1. In$_{2}$Al$_{3}$As$_{4}$Sb [Cm]: PET-OMAD-S (machine-learned potential) transverse speed of sound in a polycrystal 2.479 km/s, elastic Debye temperature 277.6 K
2. MnNiAl2 [P4/mmm], neutral Al vacancy, 32-atom cell: DFT (PBEsol) density of states within about 0.4 eV of the Fermi level 0.608 states/eV per atom, spin polarisation near the Fermi level -31.90 %, net spin moment of the cell 9.861 μB, largest spin moment on one atom 2.035 μB
3. zinc blende Si$_{0.5}$Ge$_{0.5}$: DFT (PBE) shear modulus (Hill average) 56.01 GPa, Young's modulus (Hill average) 134.1 GPa, elastic constant C11 130.3 GPa, elastic constant C12 45.66 GPa, elastic constant C44 67.55 GPa, Poisson's ratio (Hill average) 0.197
4. Al3GaAs4 [P-43m]: DFT (PBEsol) theoretical band gap 1.06 eV [experimental value: Ga0.25Al0.75As (alloy, F-43m): band gap = 2.0 eV (300 K, indirect, Schottky barrier photoresponse)]